Computed values

Calculations on an O atom (bonded to 2 Ga and 1 Zn; 3.53 Å from the defect) at an O vacancy holding two H (charge +2; as one H on metal and a hydroxyl; the missing O was bonded to 1 In and 2 Ga; nearest metals Ga at 1.9 Å, Ga at 2.1 Å, In at 2.3 Å, Zn at 2.9 Å and Zn at 3.1 Å) in glassy InGaZnO₄ with LAK on r2SCAN geometries (remark: such values missed their lab check; a learned potential made the glass; includes a lasting rearrangement of the glass) yield an oxygen-17 quadrupolar coupling C_Q of 4.12 MHz.